Computed values

Formula; Symmetry; System; Theory; ZPL (h⁺ capture at q = -2) [eV]; Franck–Condon relaxation energy on hole trapping by the -2 charge state [eV]; Average vibrational quantum for hole capture by a center of charge -2 [meV]; HR factor S, lower limit (h⁺ capture, charge state -2); ΔEb (classical, nonradiative hole capture, q = -2) [eV]; Emission maximum assuming radiative hole capture by a center of charge -2 [eV]
Mg₂ZnO₃; P-3m1, #164; Oᵢ; r2SCAN with HSE06 band edges; 3.91; 1.74; 38; 45.4; 0.68; 2.17